formula, space group, theory, remark, maximum zone-center phonon frequency (no LO-TO splitting) [cm⁻¹]
Nb6RuAu, Pm-3, HSE06, without LO-TO splitting, 290